a-InGaZnO4 (low density, 5.53 g/cc), Ga atom (bonded to 4 O at 1.84 to 1.89 Å), quenched structure 6, no defects / HSE06 on r²SCAN geometries (remark: such values missed their lab check; a learned potential made the glass) / quadrupole coupling C_Q of ⁷¹Ga 20.4 MHz